Computed values

* omega-niobium metal (P6/mmm, hexagonal): LDA (VWN) (remark: doubtful: the average over energy may be far from the value at the Fermi level itself, and can even change the other way) average DOS within approximately ±0.2 eV of the Fermi level 0.918 states/eV per atom
* NbWO4 (Cmmm), +3.6% biaxial strain in the (001) plane: DFT-PBE average DOS within approximately ±0.2 eV of the Fermi level 0.495 states/eV per atom, total energy per atom referenced to zero strain 46.80 meV per atom, mean in-plane stress σ_∥ (positive = tensile) 17.15 GPa
* CdAgMg2 (Fm-3m, cubic), -1% strain applied along the [111] axis: DFT-PBEsol average DOS within approximately ±0.2 eV of the Fermi level 0.274 states/eV per atom, average Fermi velocity 12.58 10⁵ m/s, total energy per atom referenced to zero strain 0.779 meV per atom, applied uniaxial stress (σ > 0 for tension) -1.242 GPa
* ThCr2Si2-type Pd2LaAs2: DFT-PBE average DOS within approximately ±0.2 eV of the Fermi level 0.337 states/eV per atom
* BaSrRu2O6 (Amm2), +1.5% shear strain between [001] and [010]: DFT-PBEsol average DOS within approximately ±0.2 eV of the Fermi level 0.598 states/eV per atom, total energy per atom referenced to zero strain 0.678 meV per atom, shear stress τ 1.150 GPa
* TiPbLiH6 (F-43m, cubic), -1% isotropic strain within the (001) plane: DFT-PBE average DOS within approximately ±0.2 eV of the Fermi level 0.413 states/eV per atom, maximum atom-resolved spin moment 0.231 μ_B, total energy per atom referenced to zero strain 0.509 meV per atom, mean in-plane stress σ_∥ (positive = tensile) -0.743 GPa
* Mo2W2Nb3 (Fmm2, orthorhombic), +0.75% isotropic strain within the (001) plane: LAK average DOS within approximately ±0.2 eV of the Fermi level 0.658 states/eV per atom
* WTaS4 (P-6m2, hexagonal), -2% isotropic strain within the (0001) plane: DFT-r2SCAN average DOS within approximately ±0.2 eV of the Fermi level 0.373 states/eV per atom
* L10 MnPd: DFT-PBEsol (remark: not the ground state) average DOS within approximately ±0.2 eV of the Fermi level 0.460 states/eV per atom, average Fermi velocity 6.068 10⁵ m/s, degree of spin polarisation around E_F -37.42 %, maximum atom-resolved spin moment 3.862 μ_B [observed: MnPd (CuAuI type, P4/mmm): ordered moment = 4.4 μB (for Mn, 298 K, neutron diffraction)]
* Ru5Nb4Ti (P4/mmm, tetragonal): DFT (LDA) average DOS within approximately ±0.2 eV of the Fermi level 1.005 states/eV per atom
* AlB3As4 (Pmm2), at 1 GPa: PBE+D3 (remark: doubtful) average DOS within approximately ±0.2 eV of the Fermi level 0.073 states/eV per atom
* BiSnCuAu (P3m1, trigonal): DFT-PBE average DOS within approximately ±0.2 eV of the Fermi level 0.453 states/eV per atom, average Fermi velocity 7.916 10⁵ m/s, shear modulus (VRH average) 22.45 GPa, VRH Young's modulus 61.10 GPa, elastic constant C11 96.57 GPa, elastic constant C12 64.57 GPa
* NiCo2Pt3 (Cmmm, orthorhombic): revPBE average DOS within approximately ±0.2 eV of the Fermi level 1.057 states/eV per atom, degree of spin polarisation around E_F -57.26 %, maximum atom-resolved spin moment 1.886 μ_B
* SnPtCuAu (F-43m, cubic): revPBE average DOS within approximately ±0.2 eV of the Fermi level 0.416 states/eV per atom, average Fermi velocity 8.518 10⁵ m/s
* Pd2Lu (I4/mmm, tetragonal), lattice parameters set to LuAg2 values: TPSS average DOS within approximately ±0.2 eV of the Fermi level 0.601 states/eV per atom
* PbK4P2 (R-3m, rhombohedral): DFT-PBEsol average DOS within approximately ±0.2 eV of the Fermi level 0.936 states/eV per atom, shear modulus (VRH average) 7.38 GPa, VRH Young's modulus 19.16 GPa, elastic constant C11 29.71 GPa, elastic constant C12 11.60 GPa, elastic constant C13 9.50 GPa
* Co2FeSi6 (P-3m1, trigonal): LAK average DOS within approximately ±0.2 eV of the Fermi level 0.486 states/eV per atom
* titanium monosilicide (Cmmm, orthorhombic), +3% isotropic strain within the (010) plane: RPBE average DOS within approximately ±0.2 eV of the Fermi level 0.539 states/eV per atom, mean in-plane stress σ_∥ (positive = tensile) 3.379 GPa
* TiSeS (P-3m1): GFN1-xTB (tight binding) (remark: doubtful: it relaxed to a cell whose proportions differ from the given one's by over 8%) average DOS within approximately ±0.2 eV of the Fermi level 0.608 states/eV per atom
* Cu2CaSrO4 (P4/mmm, tetragonal): DFT-PBEsol average DOS within approximately ±0.2 eV of the Fermi level 0.179 states/eV per atom
* NbTaC2 (Pmma, orthorhombic): revPBE average DOS within approximately ±0.2 eV of the Fermi level 0.427 states/eV per atom
* GeSiBi2Cl2 (Pmm2, orthorhombic): optB86b-vdW (remark: doubtful) average DOS within approximately ±0.2 eV of the Fermi level 0.332 states/eV per atom
* ThOs2B2 (Fddd): r²SCAN+SOC average DOS within approximately ±0.2 eV of the Fermi level 0.293 states/eV per atom
* Cu4PdNiSn2 (Pmm2), -3% biaxial strain in the (001) plane, other dimensions held: DFT-PBEsol average DOS within approximately ±0.2 eV of the Fermi level 0.360 states/eV per atom, total energy per atom referenced to zero strain 30.03 meV per atom, mean in-plane stress σ_∥ (positive = tensile) -12.29 GPa
* TiTaNbC3 (P3m1), +2.25% biaxial strain in the (10-10) plane: DFT (LDA) average DOS within approximately ±0.2 eV of the Fermi level 0.329 states/eV per atom, total energy per atom referenced to zero strain 20.83 meV per atom, mean in-plane stress σ_∥ (positive = tensile) 13.73 GPa
* MnNa4N2S (P4/mmm, tetragonal), at 1.5 gigapascals: DFT-PBEsol average DOS within approximately ±0.2 eV of the Fermi level 0.221 states/eV per atom
* Ni3PtSi4 (Pm, monoclinic), -0.5% isotropic strain within the (001) plane: SCAN average DOS within approximately ±0.2 eV of the Fermi level 0.276 states/eV per atom
* HfSTe (P63mc): DFT (LDA) (remark: doubtful) average DOS within approximately ±0.2 eV of the Fermi level 0.363 states/eV per atom
* ReB4 (Immm), +0.75% biaxial strain in the (010) plane: DFT-PBE average DOS within approximately ±0.2 eV of the Fermi level 0.213 states/eV per atom, total energy per atom referenced to zero strain 1.898 meV per atom, mean in-plane stress σ_∥ (positive = tensile) 5.233 GPa
* rutile niobium dioxide: SCAN average DOS within approximately ±0.2 eV of the Fermi level 0.449 states/eV per atom
* Nb4Se3 (R-3m, rhombohedral), lattice parameters set to Bi4Se3 values: DFT-PBEsol average DOS within approximately ±0.2 eV of the Fermi level 0.509 states/eV per atom
* dimolybdenum nitride (R-3m, rhombohedral): DFT-PBE average DOS within approximately ±0.2 eV of the Fermi level 0.568 states/eV per atom, average Fermi velocity 4.095 10⁵ m/s